CsAgH2I4 (space group I422)
functional: TPSSh
atomic volume: 35.4 Å³/atom

LaPdGeP (space group P4/nmm, no. 129)
functional: MACE-MPA-0 (machine-learned potential)
atomic volume: 21.1 Å³/atom

CaMg₂PAs (space group Cm, no. 8)
functional: PBEsol
atomic volume: 22.0 Å³/atom

SrTaPt (space group P4/nmm, no. 129)
functional: HSE06
atomic volume: 25.7 Å³/atom